First-principles data

r²SCAN ΔSCF on r²SCAN+rVV10 geometries predicts that a surface Ta atom (bonded to 5 N, and to F of the adsorbate; 0.5 Å below the adsorbate-free surface's top heavy atom; one of 2 alike) beside reacted F2 (split into 2 × F (on Ta)) on bare cubic TaN(100), distorted (coverage 0.65 per nm²) (remark: its lab check passed, but had no case like this; the thin slab distorts; the surface is metastable, as it has a lower form; the slab is probably too thin, so it may be 0.4 eV off; its calibration, in a metal, may not carry over; other products may be lower) has a core-level Ta 4f7/2 binding energy (from the Fermi level, calibrated to one measured line) of 24.33 eV.